Simulation summary

[HSE06] β-Ga2O3 in C2/m, Mo on Ga's site, charge 0, spin 3/2, on the Ga site with 6 O at a mean 2.00 Å, about Cs symmetry, nucleus: Ga with 4 O at 1.83 to 1.86 Å, 3.33 Å from the atom with the most spin (remark: the isotropic part lacks core polarization): ⁶⁹Ga A-tensor eigenvalue of least magnitude = 14.2 MHz, ⁶⁹Ga principal hyperfine coupling constant (second largest in magnitude) = 14.6 MHz, ⁶⁹Ga principal hyperfine coupling constant (largest in magnitude) = 16.7 MHz
[HSE06] α-gallium mononitride, lithium atom occupying a gallium lattice site adjacent to a nitrogen vacancy (LiGa–VN), charge 0, spin 1/2, about Cs symmetry, nucleus: Ga with 3 N at 1.89 to 1.90 Å, 3.47 Å from the atom with the most spin (remark: this charge is never the stable one; the isotropic part lacks core polarization): ⁶⁹Ga A-tensor eigenvalue of least magnitude = 26.5 MHz, ⁶⁹Ga principal hyperfine coupling constant (second largest in magnitude) = 26.8 MHz, ⁶⁹Ga principal hyperfine coupling constant (largest in magnitude) = 110 MHz